Q: What does transition-state theory on r2SCAN+rVV10 give for the reaction Ru(tmm)(CO)3 → C7H5O3Ru* + H* (by C-H scission; Ru(tmm)(CO)3 = tricarbonyl(trimethylenemethane)ruthenium) at a full inhibitor layer of aniline (bound by aniline → C6H6N* + ½ H2; 2.0 per nm²), less one molecule per cell, on clean W(110) (1.48 nm² surface unit cell, gas-phase pressure of 10 Pa) (remark: not checked against measurements; with estimated vibrations)?
A: The log10 of the site-normalised net rate (s⁻¹) at 150 °C, parallel reactions not considered is 4.2, the log10 of the site-normalised net rate (s⁻¹) at 250 °C, parallel reactions not considered is 4.2 and the log10 of the site-normalised net rate (s⁻¹) at 350 °C, parallel reactions not considered is 4.1.

Q: What does RPBE//rev-vdW-DF2 give for the *SiHN(C(CH$_3$)(NCH(CH$_3$)$_2$))(CH(CH$_3$)$_2$) → *SiN(C(CH$_3$)(NCH(CH$_3$)$_2$))(CH(CH$_3$)$_2$) + *H step on copper (111) (remark: not checked against measurements)?
A: The reaction energy at infinite separation of the adsorbed species is -0.17 eV.

Q: What does r2SCAN give for Al:HfO$_2$ in the antipolar Pbca phase, 6.25 cation% Al, with compensating V_O on 1.56% of O sites (fully relaxed Hf$_{30}$Al$_2$O$_{63}$ supercell, one special quasi-random structure) (remark: not checked against measurements)?
A: The shortest edge length of the pseudo-cubic unit cell is 4.995 Å, the length of the middle pseudocubic axis is 5.038 Å and the pseudocubic long-axis length is 5.200 Å.

Q: What does r2SCAN give for tetragonal (P42/nmc) ZrO2 with Ga on 12.5% of the cation sites and compensating vacancies on 3.12% of the O sites (clamped to the polar phase's (111) plane at +2% biaxial strain, in its own lowest orientation, one quasi-random Zr28Ga4O62 cell) (remark: the same calculation in r2SCAN+rVV10 missed its lab check; the tetragonal cell is distorted, and is tetragonal only on average)?
A: The average low-frequency dielectric constant at constant strain is 33.5, the static permittivity normal to the film at fixed strain, with its fourfold axis at about 55° to the film's normal is 39.5, the lowest principal static κ at fixed strain is 21.7, the middle eigenvalue of the static dielectric tensor at fixed strain is 34.4 and the maximum principal value of the clamped static dielectric tensor (constant strain) is 44.5.

Q: What does harmonic transition-state theory on optB88-vdW//rev-vdW-DF2 give for the reaction Ni(tmeda)Cl2* + H* → Ni(tmeda)Cl* + HCl* on Si-terminated NiSi2(111) (tmeda: tetramethylethylenediamine) (remark: the same calculation in rev-vdW-DF2 missed its lab check on barriers; a lower path, on which other bonds change too, may exist; only an estimate, as no saddle converged; further bonds break past the saddle)?
A: The log10 of the forward rate constant in s⁻¹ at 200 °C, per site at unit coverages is 5.9, the log10 of the forward rate constant in s⁻¹ at 300 °C, per site at unit coverages is 7.3, the log10 of the forward rate constant in s⁻¹ at 400 °C, per site at unit coverages is 8.2 and the log10 k$_b$ (s⁻¹ per site, unit coverages) at 300 °C is 3.9.

Task: estimate the r2SCAN+rVV10 result for the etch step (*O)Si(OH)3 + H3PO4(g) → *OH + Si(OH)3(OPO(OH)2)(g) (H3PO4 breaking the last Si-O back bond; once the site has reacted with 1 H2O) on α-quartz SiO2(0001) with 9.7 geminal silanols per nm² (1.44 nm² cell).
Answer: Si-O distance at the transition state (a bond that the reaction forms) 1.70 Å, O-H distance at the transition state (a bond that the reaction forms) 1.23 Å, scissile O–H bond length in the transition structure 1.20 Å, scissile Si–O bond length in the transition structure 1.92 Å and TS imaginary frequency (lower bound) 493 cm^-1

Task: estimate the ωB97M-V/SMD//B3LYP-D4 with no outer waters result for [Cr(C$_3$H$_4$N$_2$)(OH)(H$_2$O)$_4$]²⁺ dissolved in water (octahedral, quartet, ligand bound by 1 ring N, protonated at ring N; ligand, in any protonation state: pyrazole).
Answer: IAO net charge q(Cr) 1.53 e, intrinsic atomic orbital charge on the pyrazole ligand 0.26 e, average IAO charge per water ligand 0.19 e, OH ligand charge (IAO) -0.53 e, intrinsic atomic orbital (IAO) charge of the most positive hydrogen 0.449 e and spin density condensed to the chromium atom 2.92

Task: estimate the rev-vdW-DF2 result for the elementary step CH$_2$NH* → CHNH* + H* at the N/Ti-terminated (100) surface of TiN (remark: this method missed its lab check).
Answer: barrier height from the adsorbed reactant to the transition state 1.16 eV and transition-state level on the energy profile, with the gas-phase reactant as zero 0.12 eV

Task: estimate the HSE06 on r2SCAN geometries result for Cu on Ge's site at the 30° Shockley partial in Ge (Fd-3m) (Burgers vector 1/6⟨112⟩, line along ⟨110⟩, glide plane (111), core structure: glide set, with its core atoms paired along the line, one defect per 16.1 Å of line) (remark: the same calculation in r2SCAN missed its lab check in Si; an electronic state is unsure).
Answer: defect–dislocation binding energy at midgap E$_F$, q = -1 at the core and q = -2 in the bulk, positive for attraction 1.18 eV and dislocation binding energy of the defect with charge -1, positive if attractive 1.21 eV

Task: estimate the ωB97M(2) with measured sublimation enthalpies and rev-vdW-DF2's formation energy of the solid result for the reaction WOCl4(g) + 2 SiCl4(g) + 7 H2(g) → WSi2(s) + 12 HCl(g) + H2O(g) (remark: the same calculation in ωB97M-V missed its lab check).
Answer: reaction enthalpy at 298 K 5.91 eV

Task: estimate the r2SCAN+rVV10 result for monoclinic ZrO$_2$, space group P21/c, with Ce substituted on 6.25% of the cation sublattice (on a (001) polar-phase template at -3% epitaxial strain, in its own energetically favored orientation, one Zr$_{30}$Ce$_2$O$_{64}$ quasirandom configuration) (remark: the monoclinic phase is strongly distorted).
Answer: Ce effective coordination number 6.5, mean Ce bond length 2.230 Å, Zr effective coordination number 6.5, mean Zr bond length 2.117 Å, O effective coordination number 3.3 and mean O bond length 2.125 Å

Task: estimate the rev-vdW-DF2 result for an adatom of Pd on free-standing monolayer 2H-MoSe2 (remark: not checked against measurements).
Answer: binding energy of the free neutral atom to the sheet (positive if bound) 2.18 eV

Task: estimate the r2SCAN+rVV10//rev-vdW-DF2 result for AlH2(CH2CHCH2) adsorbed on Al/Rh-terminated RhAl(110) (remark: the same calculation in rev-vdW-DF2 missed its lab check on binding energies).
Answer: ΔG$_{ads}$ (harmonic approximation, 200 °C, 10 Pa) -2.41 eV, ΔG$_{ads}$ (harmonic approximation, 300 °C, 10 Pa) -2.17 eV and ΔG$_{ads}$ (harmonic approximation, 400 °C, 10 Pa) -1.92 eV

Task: estimate the HSE06-D3(BJ)//r2SCAN+rVV10 result for the reaction HfCp2Cl2 → HfC10H10Cl* + Cl* (HfCp2Cl2 = dichlorobis(cyclopentadienyl)hafnium) on a-HfO$_2$ (6.7 OH/nm²) (cell footprint 1.19 nm²) (remark: not checked against measurements; one patch of a glass that a learned potential made).
Answer: ΔE, separated reactants → adsorbed products -1.51 eV

Q: What does r2SCAN give for a Zn atom (bonded to 4 O; 2.46 Å from the defect) at interstitial H (charge -1; as a hydroxyl; nearest metals Ga at 2.4 Å, Zn at 2.5 Å, Zn at 2.6 Å, Zn at 2.7 Å and Ga at 2.9 Å) in a-InGaZnO (In:Ga:Zn = 1:3:6) (remark: not checked against measurements; a learned potential made the glass; metals trap two of the electrons, and in HSE06 such forms are almost never as stable as charge +1; includes a lasting rearrangement of the glass; without the cell's charged background, about 0.2 eV higher per unit of positive charge; with the core hole its sign may differ)?
A: The Zn 1s XPS binding energy shift (initial-state approximation) referenced to the mean of all Zn sites in the defect-free film is 0.02 eV and the initial-state contribution to the Zn 1s binding energy shift, referenced to the same atom with no defect present is -0.02 eV.

Q: What does r2SCAN-D4//PBE0-D3(BJ) give for the gas-phase reaction Nb(CH3)3Cl2 → Nb(CH2)(CH3)Cl2 + CH4 (remark: not checked against measurements)?
A: The ΔH$_r$(T = 298 K) is 40.1 kJ/mol.

Task: estimate the HSE06 ΔSCF on r2SCAN+rVV10 geometries result for a C atom (bonded to H and 2 C) of intact adsorbed aniline on clean β-Si$_3$N$_4$(0001) surface (areal coverage of 0.67 per square nanometer) (remark: not checked against measurements; the surface is metastable, as it has a lower form).
Answer: core-level C 1s binding-energy shift (relative to C bonded to H and 2 C in gaseous aniline, 1.39 and 1.40 Å from its heavy neighbours) 0.75 eV

Q: What does ωB97M-V//ωB97X-D3(BJ) give for gaseous InMeEt⁻ (anion of: ethyl(methyl)indium)?
A: The spin multiplicity of the ground state is 1.

Q: What does r2SCAN give for defect complex of an oxygen vacancy and an added hydrogen atom near the a-HfO$_2$/a-InGaZn$_4$O$_7$ heterointerface (depth in a-HfO$_2$ = 1.0 Å, relative to interface 1) (remark: one site in one model; one charge is only metastable; the passivant doesn't stay bonded at the defect; includes a wider rearrangement of the stack; its depth differs with its charge; the same calculation in HSE06 missed its lab check)?
A: The ε(+3/+1) − E$_{VBM}$, a-InGaZn$_4$O$_7$ is 1.91 eV.

Q: What does rev-vdW-DF2 give for the reaction Ru(acac)2(CO)2* → Ru(acac)(CO)2* + acac* on Ru(10-15) (acac: acetylacetonate) (remark: DFT didn't follow the whole path)?
A: The ruthenium-oxygen distance in the activated complex (bond being broken) is 2.29 Å, the transition-state imaginary-mode wavenumber with immobile slab atoms, sign dropped is 31 cm^-1, the net atomic Bader charges summed over the adsorbate in the transition state is -1.41 e and the ZPE correction to E$_a$,fwd is 0.00 eV.

Task: estimate the transition-state theory on ωB97M-V//PBE0-D3(BJ) result for the gas-phase reaction TaCl4(OEt) → TaCl4(OH) + C2H4 (remark: not checked against measurements).
Answer: log10 of the first-order rate coefficient at the high-pressure limit, in s⁻¹, at 200 °C -8.4, log10 of the first-order rate coefficient at the high-pressure limit, in s⁻¹, at 300 °C -4.5 and log10 of the first-order rate coefficient at the high-pressure limit, in s⁻¹, at 400 °C -1.7

Q: What does ωB97M-V//ωB97X-D3(BJ) give for gaseous InMe(OSiH3) (name: methyl(siloxo)indium) (remark: not checked against measurements)?
A: The first vertical ionization energy is 7.87 eV, the adiabatic ionization potential is 6.73 eV, the EA_vert is 1.62 eV, the adiabatic electron affinity is 2.05 eV and the anion vertical electron detachment energy (VEDE) is 2.37 eV.

Q: What does r2SCAN-D4/SMD//B3LYP-D4 give for the aqueous cleavage of the Si-N bond of Si(NH2)2-NH in the ring Si(NH2)2NH(SiH2NH) (a cluster model of silicon nitride) by HF2⁻ (3 further explicit waters, etchant at 1 mol/L, associative path) (remark: this method missed its lab check; the change with temperature is unreliable; ωB97M-V's Si-N barriers are far below those from measured etch rates)?
A: The decadic logarithm of the Eyring–Polanyi rate per bond in s⁻¹ at 80 °C with etchant at 1 mol dm⁻³ is 6.4.

Task: estimate the r2SCAN+rVV10//rev-vdW-DF2 result for the reaction Ir(acac)* + O* → Ir* + CH3C(O)2CHC(CH3)O* on Ir(211) (acac: acetylacetonate) (remark: this method puts whole depositions too far uphill).
Answer: reaction energy at infinite separation of the adsorbed species 1.13 eV